Within HSE06, titanium at the zirconium position neighboring carbon at the oxygen position in baddeleyite (ZrO2) (charge +1, spin 1/2, on the O site with 3 Zr at a mean 2.09 Å, about C1 symmetry, nucleus: O with 2 Zr at 2.01 to 2.03 Å and 1 Ti at 2.28 Å, 2.61 Å from the atom with the most spin) (remark: this charge is never the stable one) is found to have a net p spin on the atom (in its PAW sphere) of 0.022 electrons.
Zirconium at the lanthanum position neighboring nitrogen at the oxygen position in A-type La2O3 (charge +3, spin 1/2, on the O site with 4 La at a mean 2.39 Å, about C1 symmetry, nucleus: O with 1 Zr at 2.17 Å and 3 La at 2.38 to 2.47 Å, 2.81 Å from the atom with the most spin) was studied in HSE06, where its net p spin on the atom (in its PAW sphere) equals 0.017 electrons.
Within HSE06, bismuth at the silicon position in β-Si3N4 (#176) (charge 0, spin 1/2, about Cs symmetry, nucleus: N with 2 Si at 1.67 to 1.69 Å and 1 Bi at 2.11 Å, with the most spin, mean of 2 alike) (remark: this charge is never the stable one) is found to have a net p spin on the atom (in its PAW sphere) of 0.160 electrons.
Within HSE06, mercury at the aluminum position in wurtzite AlN (charge +1, spin 1, about Cs symmetry, nucleus: N with 3 Al at 1.89 to 1.92 Å and 1 Hg at 2.26 Å, with the most spin, mean of 2 alike) is found to have a net p spin on the atom (in its PAW sphere) of 0.370 electrons.